First-principles data

Q: What does r2SCAN+U give for CuSiO3·H2O in R-3?
A: The formation energy from the elements is -1.78 eV per atom.
When CuSiO3·H2O (R-3) is measured, the formation enthalpy is -324.8 kcal/mol for CuSiO3(H2O), or -1.761 eV/atom (dioptase).

Task: estimate the PBE0 result for antifluorite K2O in Fm-3m.
Answer: unit-cell edge length a 6.389 angstrom
As measured, K2O (Fm-3m) has a = 6.449 Å (antifluorite).

Q: What does r²SCAN give for B32 LiIn?
A: The longitudinal velocity of sound is 3.60 km/s, the transverse sound velocity v_t is 1.97 km/s and the Debye temperature T_D is 230 K.

Task: estimate the B3LYP result for monoclinic chromium(II) sulfide.
Answer: formation energy from the elements -1.01 eV per atom
Experimentally, it has a formation enthalpy of -155.6 kJ/mol (monoclinic, 298 K).